Simulation summary

At the r2SCAN meta-GGA level, the (F$_{\mathrm{i}}$–Ca$_{\mathrm{Hf}}$) defect complex in m-HfO$_{2}$ (in the q = -3 charge state) (remark: such values missed their lab check) shows an initial-state O 1s binding-energy shift from the perfect crystal (one atom 4.0 Å from the defect's centre) of -0.74 eV. According to r2SCAN meta-GGA, the (C$_{\mathrm{O}}$–Al$_{\mathrm{Zr}}$) defect complex in m-ZrO$_{2}$ (+3 charge state, on the oxygen site with 3 zirconium neighbors between 2.05 and 2.16 Å) (remark: such values missed their lab check) has an initial-state O 1s binding-energy shift from the perfect crystal (one atom 1.9 Å from the defect's centre, the lower in value of 2 sorts there) of 2.48 eV, an initial-state O 1s binding-energy shift from the perfect crystal (one atom 1.9 Å from the defect's centre, the higher in value of 2 sorts there) of 2.73 eV, an initial-state O 1s binding-energy shift from the perfect crystal (mean over 2 atoms 2.4 Å from the defect's centre) of 0.40 eV, an initial-state O 1s binding-energy shift from the perfect crystal (mean over 2 atoms 2.7 Å from the defect's centre) of 0.47 eV, an initial-state O 1s binding-energy shift from the perfect crystal (one atom 3.2 Å from the defect's centre, the lower in value of 2 sorts there) of 0.61 eV and an initial-state O 1s binding-energy shift from the perfect crystal (one atom 3.2 Å from the defect's centre, the higher in value of 2 sorts there) of 0.73 eV.